Calculated properties

DD-PBE0 run on one Cl atom replacing one O atom in a-InGaZnO₄, threefold O site in the pristine host, with Ga at 1.86 Å, Zn at 1.97 Å and In at 2.21 Å (remark: a learned potential made the glass; not checked against measurements; one site in one model; includes a lasting rearrangement of the glass) finished: Fermi level, counted upwards from the conduction band minimum, at which the ion takes two electrons and parts into a neutral O vacancy and a distant ion (charge +1) = 0.05 eV